Computed values

At the DFT (PBEsol) level, a step kink (step edge ∥ [011]) on the (100) surface of cubic aluminum (Al) (space group Fm-3m) (averaged over aluminum atoms having 8 neighbors within a 3.41 Å radius, from high-index (11 -2 1) without reconstruction, 8.5 Å between kinks, terraces of width 10.4 Å) shows an outward relaxation perpendicular to the vicinal surface relative to the bulk-terminated position of 0.01 angstrom and an average relative bond-length change Δd/d$_{bulk}$ of 0.1 %. According to r2SCAN meta-GGA, the (110) facet of cubic barium stannate (BaSnO$_{3}$) (space group Pm-3m) (cubic perovskite structure, 17.5 Å slab, relaxed in the 1×1 cell, a cut that shares one atomic plane's atoms between the two sides, with O outermost on both sides, for the outermost O atom) (remark: may depend on the slab's thickness) has an atomic displacement along the outward surface normal from the bulk-truncated position of -0.28 angstrom, a lateral atomic relaxation from the bulk-truncated position of 0.07 angstrom, a net Bader charge of -1.27 e and a shortest oxygen-tin distance of 1.941 angstrom. According to r2SCAN meta-GGA, the (0001) facet of hexagonal vanadium aluminum carbide (V$_{2}$AlC) (space group P6$_{3}$/mmc) (MAX-phase structure, 26.2 Å slab, relaxed in the 1×1 cell, cut between atomic planes 2.15 Å apart, with V outermost on one side and Al on the other, on the side cut with V outermost, for the outermost V atom) (remark: r2SCAN probably overstates the clean faces' magnetism) has an atomic displacement along the outward surface normal from the bulk-truncated position of -0.04 angstrom, a lateral atomic relaxation from the bulk-truncated position of 0.00 angstrom, a net Bader charge of 0.96 e, a shortest vanadium-carbon distance of 1.974 angstrom and an atomic magnetic moment of 0.36 μB. According to r2SCAN meta-GGA, the (001) facet of orthorhombic Ag$_{3}$Sn (space group Pmmn) (D0ₐ structure (b < c < a), 15.6 Å thick slab, relaxed 1×1 surface cell, cleaved across a 1.75 Å interplanar spacing, both faces Ag+Sn terminated, the Ag atom 0.89 Å beneath the top atom) has an atomic displacement along the outward surface normal from the bulk-truncated position of 0.06 angstrom, a lateral atomic relaxation from the bulk-truncated position of 0.03 angstrom, a net Bader charge of -0.10 e and a nearest-neighbor Ag-Ag distance of 2.941 angstrom. According to r2SCAN meta-GGA, the (100) facet of cubic rhodium silicide (RhSi) (space group P2$_{1}$3) (B20 structure, 18.7 Å slab, relaxed in the 1×1 cell, cut between atomic planes 1.43 Å apart, with Rh and Si outermost on both sides, for the Si atom 0.68 Å below the outermost atom) has an atomic displacement along the outward surface normal from the bulk-truncated position of 0.08 angstrom, a lateral atomic relaxation from the bulk-truncated position of 0.06 angstrom, a net Bader charge of 0.77 e and a shortest silicon-rhodium distance of 2.43 angstrom. According to r2SCAN meta-GGA, the (110) facet of cubic vanadium carbide (VC) (space group Fm-3m) (V site 1.45 Å under the highest surface atom, optimized 1×1 slab, 16.1 Å thick, cut between layers with spacing d = 1.47 Å, V + C termination at both top and bottom) (remark: r2SCAN probably overstates the clean faces' magnetism; the slab has begun to turn into another phase) has an atomic displacement along the outward surface normal from the bulk-truncated position of 0.06 angstrom, a lateral atomic relaxation from the bulk-truncated position of 0.00 angstrom, a net Bader charge of 1.58 e and a shortest vanadium-carbon distance of 2.059 angstrom. At the r2SCAN meta-GGA level, the (100) facet of orthorhombic nickel monosilicide (NiSi) (space group Pnma) (MnP prototype, axis order b < a < c, 15.3-Å slab, 1×1 relaxation cell, cleavage between planes spaced 0.73 Å, Si termination on both surfaces, Si at a depth of 2.43 Å below the outermost atom) (remark: may depend on the slab's thickness) shows an atomic displacement along the outward surface normal from the bulk-truncated position of 0.03 angstrom, a lateral atomic relaxation from the bulk-truncated position of 0.02 angstrom, a net Bader charge of 0.53 e and a shortest silicon-nickel distance of 2.254 angstrom. According to r2SCAN meta-GGA, the (101) surface of SiO2 (space group P41212) (α-cristobalite structure, 16.1 Å slab, relaxed in the 1×1 cell, cut between atomic planes 0.43 Å apart, with O outermost on both sides, for the O atom 0.82 Å below the outermost atom) (remark: may depend on the slab's thickness; the slab may have begun to change phase, so it may depend on the thickness; the clean faces are a reconstruction, which may need heat to form) has an atomic displacement along the outward surface normal from the bulk-truncated position of -0.16 angstrom, a lateral atomic relaxation from the bulk-truncated position of 1.13 angstrom, a net Bader charge of -1.62 e and a shortest oxygen-silicon distance of 1.621 angstrom. At the DFT (PBEsol) level, the (10-11) facet of hexagonal cobalt (Co) (space group P6$_{3}$/mmc) (outermost Co atom of a relaxed 1×1 slab, thickness 16.9 Å, interlayer spacing 1.56 Å at the cleavage plane) shows an atomic displacement along the outward surface normal from the bulk-truncated position of -0.04 angstrom, a lateral atomic relaxation from the bulk-truncated position of 0.00 angstrom, a net Bader charge of -0.01 e, a nearest-neighbor Co-Co distance of 2.38 angstrom and an atomic magnetic moment of 1.81 μB. At the r2SCAN meta-GGA level, the (100) surface of Ir3Ta (space group Pm-3m) (L12 structure, 15.6 Å slab, relaxed in the 1×1 cell, cut between atomic planes 1.95 Å apart, with Ir and Ta outermost on one side and Ir on the other, on the side cut with Ir outermost, for the outermost Ir atom) shows an atomic displacement along the outward surface normal from the bulk-truncated position of -0.12 angstrom, a lateral atomic relaxation from the bulk-truncated position of 0.00 angstrom, a net Bader charge of -0.42 e and a shortest iridium-tantalum distance of 2.625 angstrom. According to DFT (PBEsol), the open step along [11-2] on the Ti-terminated (111) surface of cubic titanium nitride (TiN) (space group Fm-3m) (unreconstructed single-layer step on vicinal (7 11 9), 13.4 Å terraces, second-lowest-energy edge termination (PBEsol, mid-range μ), least-coordinated atom Ti with CN 2, stoichiometric, N site with 5 neighbours within 2.53 Å) has an outward relaxation perpendicular to the vicinal surface relative to the bulk-terminated position of 0.04 angstrom and an average relative bond-length change Δd/d$_{bulk}$ of -2.2 %. According to DFT (PBEsol), the step along [0-11] (that of faces tilted towards (100)) on the (211) surface of W (space group Im-3m) (unreconstructed, one layer high, from the vicinal (311) surface with terraces 7.3 Å wide, for the W atom with 8 neighbours within 3.28 Å) has an outward relaxation perpendicular to the vicinal surface relative to the bulk-terminated position of -0.16 angstrom, an average relative bond-length change Δd/d$_{bulk}$ of -2.9 % and a mean energy of the filled d states (E$_{F}$ set to zero) of -2.27 eV. According to r2SCAN meta-GGA, the (10-11) facet of rhombohedral lithium niobate (LiNbO$_{3}$) (space group R3c) (LiNbO$_{3}$-structured 16.9 Å slab with O at both surfaces, cut along a corrugated surface whose sides interlock by 0.60 Å, relaxed in a 1×1 cell, for the Nb atom 1.53 Å below the outermost atom on one face) (remark: may depend on the slab's thickness; the slab may have begun to change phase, so it may depend on the thickness) has an atomic displacement along the outward surface normal from the bulk-truncated position of -0.21 angstrom, a lateral atomic relaxation from the bulk-truncated position of 0.25 angstrom, a net Bader charge of 2.63 e and a shortest niobium-oxygen distance of 1.71 angstrom. According to r2SCAN meta-GGA, the (101) facet of monoclinic gallium oxide (Ga$_{2}$O$_{3}$) (space group C2/m) (β-gallia-type structure, axes b < c < a, β = 104°, 16.4 Å slab, relaxed in the 1×1 cell, a corrugated cut whose sides interlock by 1.27 Å, with Ga outermost on both sides, for the Ga atom 0.69 Å below the outermost atom) (remark: may depend on the slab's thickness; the clean faces are a reconstruction, which may need heat to form) has an atomic displacement along the outward surface normal from the bulk-truncated position of -1.02 angstrom, a lateral atomic relaxation from the bulk-truncated position of 2.04 angstrom, a net Bader charge of 1.90 e and a shortest gallium-oxygen distance of 1.804 angstrom. According to DFT (PBEsol), the step along [010] on the (100) surface of Pt (space group Fm-3m) (unreconstructed, one layer high, from the vicinal (501) surface with terraces 9.8 Å wide, for the Pt atom with 6 neighbours within 3.32 Å) has an outward relaxation perpendicular to the vicinal surface relative to the bulk-terminated position of -0.20 angstrom, an average relative bond-length change Δd/d$_{bulk}$ of -3.6 % and a mean energy of the filled d states (E$_{F}$ set to zero) of -2.50 eV. According to DFT (PBEsol), a step kink (step edge ∥ [1-11]) on the (110) surface of cubic tantalum (Ta) (space group Im-3m) (kinked (15 10 -3) surface without reconstruction, kink separation 10.4 Å, terraces of width 9.1 Å, 11-coordinate tantalum atom counting bonds up to 3.41 Å) has an outward relaxation perpendicular to the vicinal surface relative to the bulk-terminated position of 0.01 angstrom, an average relative bond-length change Δd/d$_{bulk}$ of -0.1 % and a mean energy of the filled d states (E$_{F}$ set to zero) of -1.57 eV. According to r2SCAN meta-GGA, the (10-14) facet of hexagonal aluminum nitride (AlN) (space group P6$_{3}$mc) (wurtzite, 18.1 Å thick slab relaxed in a 1×1 surface cell, cleaved between planes 0.38 Å apart, Al-terminated on both sides, on one face, the Al atom 0.33 Å beneath the outermost atom) (remark: the clean faces are a reconstruction, which may need heat to form; may depend on the slab's thickness) has an atomic displacement along the outward surface normal from the bulk-truncated position of -0.21 angstrom, a lateral atomic relaxation from the bulk-truncated position of 0.37 angstrom, a net Bader charge of 2.34 e, a shortest aluminum-nitrogen distance of 1.789 angstrom and an atomic magnetic moment of 0.01 μB. At the r2SCAN meta-GGA level, the (100) surface of BP (space group F-43m) (18.1 Å slab, relaxed in the 1×1 cell, cut between atomic planes 1.13 Å apart, with P outermost on one side and B on the other, on the side cut with P outermost, for the P atom 2.26 Å below the outermost atom) (remark: may depend on the slab's thickness) shows an atomic displacement along the outward surface normal from the bulk-truncated position of -0.01 angstrom, a lateral atomic relaxation from the bulk-truncated position of 0.00 angstrom, a net Bader charge of -0.60 e and a shortest phosphorus-boron distance of 1.962 angstrom. According to r2SCAN meta-GGA, the (011) facet of orthorhombic platinum silicide (PtSi) (space group Pnma) (MnP structure type, b < a < c setting, 15.4 Å thick slab, 1×1 relaxation cell, cut across an interplanar spacing of 1.03 Å, both faces Si-terminated, for the Pt atom 0.96 Å beneath the outermost atom) (remark: in r2SCAN the structure is unstable, or nearly so, even before it's strained) has an atomic displacement along the outward surface normal from the bulk-truncated position of -0.19 angstrom, a lateral atomic relaxation from the bulk-truncated position of 0.23 angstrom, a net Bader charge of -1.26 e and a shortest platinum-silicon distance of 2.349 angstrom. At the DFT (PBEsol) level, a step kink (step edge ∥ [1-10]) on the (110) surface of cubic iridium (Ir) (space group Fm-3m) (averaged over iridium atoms having 11 neighbors within a 3.25 Å radius, from high-index (10 11 -2) without reconstruction, 10.8 Å between kinks, terraces of width 10.1 Å) shows an outward relaxation perpendicular to the vicinal surface relative to the bulk-terminated position of 0.04 angstrom, an average relative bond-length change Δd/d$_{bulk}$ of -0.3 % and a mean energy of the filled d states (E$_{F}$ set to zero) of -3.69 eV. At the r2SCAN meta-GGA level, the (001) facet of orthorhombic Cu$_{3}$Sn (space group Pmmn) (D0a, axes ordered b < c < a, Sn/Sn-terminated 19.1 Å slab relaxed in the 1×1 cell, cut between planes 1.51 Å apart, the Cu atom 2.48 Å deep measured from the outermost atom) shows an atomic displacement along the outward surface normal from the bulk-truncated position of 0.00 angstrom, a lateral atomic relaxation from the bulk-truncated position of 0.05 angstrom, a net Bader charge of -0.10 e and a nearest-neighbor Cu-Cu distance of 2.482 angstrom. At the r2SCAN meta-GGA level, the (100) facet of cubic trinickel silicide (Ni$_{3}$Si) (space group Pm-3m) (L1_2 ordered, 17.3 Å slab (1×1, relaxed), cut at an interlayer gap of 1.73 Å, Ni-Si and Ni terminations, Ni-terminated face, Ni atom at depth 1.66 Å from the top atom) (remark: r2SCAN probably overstates the clean faces' magnetism) shows an atomic displacement along the outward surface normal from the bulk-truncated position of 0.00 angstrom, a lateral atomic relaxation from the bulk-truncated position of 0.00 angstrom, a net Bader charge of -0.14 e, a nearest-neighbor Ni-Ni distance of 2.397 angstrom and an atomic magnetic moment of 0.39 μB. According to r2SCAN meta-GGA, the (10-10) facet of hexagonal hafnium diboride (HfB$_{2}$) (space group P6/mmm) (AlB$_{2}$-type structure, relaxed 1×1 slab of 16.3 Å, cut between atomic planes spaced 0.91 Å, one face ending in Hf and the other in B, B-terminated face, B atom 0.53 Å deeper than the outermost atom) (remark: r2SCAN probably overstates the clean faces' magnetism) has an atomic displacement along the outward surface normal from the bulk-truncated position of 0.08 angstrom, a lateral atomic relaxation from the bulk-truncated position of 0.00 angstrom, a net Bader charge of -0.01 e and a nearest-neighbor B-B distance of 1.656 angstrom.